DFT results

Q: What does DFT-r2SCAN give for the (102) surface of SrZnAsF (space group P4/nmm)?
A: The molecular H$_2$ adsorption energy (DFT, r2SCAN) is -0.09 eV.

Task: estimate the DFT-r2SCAN result for the (100) face of Y$_3$GaO (yttrium gallium oxide) (space group Pnma, No. 62).
Answer: molecular H$_2$ adsorption energy (DFT, r2SCAN) -0.17 eV

Q: What does DFT-r2SCAN give for the (001) surface of Cu2MgO3 (space group Pmmn)?
A: The molecular H$_2$ adsorption energy (DFT, r2SCAN) is -0.11 eV.

Task: estimate the DFT-r2SCAN result for the Pr$_2$TeS (01$\bar{1}$2) surface (space group R3m, No. 160).
Answer: molecular H$_2$ adsorption energy (DFT, r2SCAN) -0.24 eV

Q: What does DFT-r2SCAN give for the (001) face of MgHf$_4$N$_5$ (magnesium hafnium nitride) (space group I4/m, No. 87)?
A: The molecular H$_2$ adsorption energy (DFT, r2SCAN) is -0.11 eV.

Q: What does DFT-r2SCAN give for the intermetallic Nd$_3$MgIn$_2$ (11$\bar{2}$0) surface (space group P$\bar{3}$m1, No. 164)?
A: The molecular H$_2$ adsorption energy (DFT, r2SCAN) is -0.18 eV.

Q: What does DFT-r2SCAN give for the (10-10) surface of wurtzite MgTe (space group P63mc)?
A: The molecular H$_2$ adsorption energy (DFT, r2SCAN) is -0.09 eV.

Task: estimate the DFT-r2SCAN result for the orthorhombic distrontium germanide (001) surface.
Answer: molecular H$_2$ adsorption energy (DFT, r2SCAN) -0.06 eV

Q: What does DFT-r2SCAN give for the (001) face of YNbSi (yttrium niobium silicide) (space group P4/nmm, No. 129)?
A: The molecular H$_2$ adsorption energy (DFT, r2SCAN) is -0.15 eV.

Q: What does DFT-r2SCAN give for the SmMoO$_4$F (10$\bar{2}$) surface (space group P2$_1$/c, No. 14)?
A: The molecular H$_2$ adsorption energy (DFT, r2SCAN) is -0.12 eV.

Task: estimate the DFT-r2SCAN result for the (110) face of ZnSe (zinc selenide).
Answer: molecular H$_2$ adsorption energy (DFT, r2SCAN) -0.05 eV

Task: estimate the DFT-r2SCAN result for the (100) surface of antiperovskite Ca3BiN (space group Pm-3m).
Answer: molecular H$_2$ adsorption energy (DFT, r2SCAN) -0.12 eV

Q: What does DFT-r2SCAN give for the BaZnAsF (102) surface (space group P4/nmm, No. 129)?
A: The molecular H$_2$ adsorption energy (DFT, r2SCAN) is -0.09 eV.

Q: What does DFT-r2SCAN give for the CdZnGe$_2$P$_4$ (100) surface (space group I$\bar{4}$, No. 82)?
A: The molecular H$_2$ adsorption energy (DFT, r2SCAN) is -0.05 eV.

Q: What does DFT-r2SCAN give for the (31$\bar{2}$) face of Hf$_4$ZrN$_4$ (hafnium zirconium nitride) (space group C2/m, No. 12)?
A: The molecular H$_2$ adsorption energy (DFT, r2SCAN) is -0.26 eV.

Task: estimate the DFT-r2SCAN result for the (110) face of BaV$_3$O$_6$ (barium vanadium oxide) (space group Immm, No. 71).
Answer: molecular H$_2$ adsorption energy (DFT, r2SCAN) -0.08 eV